crystal & symmetry & method & result \\
\hline
Lu$_{2}$PtO$_{2}$ & P$\bar{3}$m1 & r²SCAN+rVV10 & shear modulus 57 GPa; Young's modulus 152 GPa \\
body-centered cubic Ag$_{3}$PO$_{4}$ & - & HSE & theoretical smallest valence-to-conduction band separation at the same k-point 1.91 eV; bandgap calculated with spin–orbit coupling (SOC) 1.76 eV \\
ordered Cs$_{0.25}$Rb$_{0.75}$IrTaO$_{6}$ & Pmm2 & r²SCAN & maximum on-site magnetic moment 1.00 μB; spontaneous magnetization 0.00 T; energy of the lowest non-ferromagnetic order relative to the ferromagnetic state -12 meV per magnetic atom \\
ordered GeSe$_{0.75}$S$_{0.25}$ & P$\bar{1}$ & r²SCAN+rVV10 & formation energy -0.23 eV atom⁻¹ \\